{"compound": "WHfZnO6", "space_group": "Pbcn", "method": "r2SCANh", "calculated energy band gap [eV]": 4.7}